Simulation summary

At the DFT (PBEsol) level, a sheet of TaWTeS3 (remark: doubtful) shows an electron work function of 5.1 eV.